Cl|Ge2Si4|H at +1% strain with 25×10¹² electrons per cm²
functional: Quantum ESPRESSO (PBE, charged gate)
band gap change due to the Stark effect: 189 meV
capacitive equivalent thickness: 1.65 nm

H|Si2|Br at +1% strain with 5×10¹² holes per cm²
functional: our DFT code (LDA, charged gate)
band gap change due to the Stark effect: -39 meV
VG: -0.693 V
capacitive equivalent thickness: 1.81 nm

H|Ge1Si1|H at −1% strain with 8.5×10¹² holes per cm²
functional: our DFT code (LDA, charged gate)
band gap change due to the Stark effect: 51 meV

F/Si₃/H stack with a 2D electron concentration of 6e12 cm⁻²
functional: VASP (PBE, rigid bands)
band gap change due to the Stark effect: 29 meV
capacitive equivalent thickness: 1.92 nm

Br|Si2|H at −1.5% strain with 20×10¹² holes per cm²
functional: our DFT code (LDA, charged gate)
band gap change due to the Stark effect: 25 meV

Cl|Si6|Cl at −2.6% strain with 16×10¹² holes per cm²
functional: r²SCAN
band gap change due to the Stark effect: -125 meV
VG: -2.16 V
capacitive equivalent thickness: 1.55 nm

Br|Si2Ge1|CH3 at +1% strain with 5×10¹² holes per cm²
functional: VASP (PBE, rigid bands)
band gap change due to the Stark effect: -87 meV

H|Ge2|CH3 at +0.8% strain with 6×10¹² holes per cm²
functional: our DFT code (LDA, rigid bands)
band gap change due to the Stark effect: -18 meV

Br|Ge4Si2|Br at −3% strain with 20×10¹² electrons per cm²
functional: Quantum ESPRESSO (PBE, charged gate)
band gap change due to the Stark effect: 81 meV
capacitive equivalent thickness: 1.43 nm

F/Si₃/H stack (strain −1%, 1.5e13 holes/cm²)
functional: VASP (PBE, rigid bands)
band gap change due to the Stark effect: 31 meV
capacitive equivalent thickness: 1.86 nm

Cl|Si5|NC at +1.5% strain with 12×10¹² holes per cm²
functional: our DFT code (LDA, rigid bands)
band gap change due to the Stark effect: -50 meV
VG: -2.27 V
capacitive equivalent thickness: 1.68 nm

H|Si4Ge1Si1|F with 6×10¹² holes per cm²
functional: VASP (PBE, rigid bands)
band gap change due to the Stark effect: -175 meV

0.35% tensile-strained H/Ge₁Si₁Ge₃/H film with a sheet electron concentration of 15×10¹² cm⁻²
functional: r²SCAN
band gap change due to the Stark effect: -127 meV

1.5% tensile-strained H/Ge₁Si₃/H film with a sheet electron concentration of 16×10¹² cm⁻²
functional: VASP (PBE, rigid bands)
band gap change due to the Stark effect: 115 meV
capacitive equivalent thickness: 1.75 nm

Cl/Si₁Ge₂Si₂/NC under 1% tensile strain at a hole sheet density of 2.45×10¹³ cm⁻²
functional: our DFT code (LDA, rigid bands)
band gap change due to the Stark effect: 67 meV

Br|Si3|H at −2.5% strain with 19.3×10¹² electrons per cm²
functional: r²SCAN
band gap change due to the Stark effect: 27 meV
VG: 1.62 V
capacitive equivalent thickness: 1.41 nm

Cl|Ge1Si1|CN at −1% strain with 25×10¹² electrons per cm²
functional: VASP (PBE, rigid bands)
band gap change due to the Stark effect: 68 meV
VG: 1.35 V
capacitive equivalent thickness: 1.48 nm

CH₃/Ge₂Si₂/H stack (strain +1.5%, hole sheet density 8E12 cm-2)
functional: VASP (PBE, rigid bands)
band gap change due to the Stark effect: 122 meV
capacitive equivalent thickness: 1.77 nm

H/Si₃Ge₂/H under 1% tensile strain at an electron density of 6×10¹² cm⁻²
functional: our DFT code (LDA, rigid bands)
band gap change due to the Stark effect: -154 meV

CN/Si₁Ge₂/CH3 under 2.5% compressive strain at an electron density of 1.2×10¹³ cm⁻²
functional: VASP (PBE, rigid bands)
band gap change due to the Stark effect: -89 meV
VG: -1.88 V
capacitive equivalent thickness: 1.77 nm

CN|Si1Ge1Si1|F with 20×10¹² holes per cm²
functional: r²SCAN
band gap change due to the Stark effect: 5 meV
VG: -5.89 V
capacitive equivalent thickness: 1.80 nm

H|Si2|H at −0.7% strain with 15×10¹² electrons per cm²
functional: Quantum ESPRESSO (PBE, charged gate)
band gap change due to the Stark effect: -6 meV
VG: 2.29 V
capacitive equivalent thickness: 1.65 nm